## Ti3TaAl2N2 [P-3m1], P-3m1 order with 17% unlike pairs
PET-OMat-S (machine-learned potential) results
bulk modulus: 157 GPa

## TaZnAl2 [I-4m2]
WC results
density of states within about 0.2 eV of the Fermi level: 0.353 states/eV per atom
mean Fermi velocity: 5.289 10⁵ m/s
shear modulus (Hill average): 91.87 GPa
Young's modulus (Hill average): 225.6 GPa
energy relative to the I4/mmm structure: 2.04 meV/atom
Poisson's ratio (Hill average): 0.228

## NbAl6 [C2/m, no. 12]
r²SCAN results
shortest distance from Nb to its first shell of neighbours: 2.799 Å
longest distance from Nb to its first shell of neighbours: 2.864 Å

## NiPdAuZn3 [I4/mmm, no. 139], +1.5% biaxial strain in the (110) plane, other dimensions held
HSEsol results
density of states within about 0.4 eV of the Fermi level: 0.246 states/eV per atom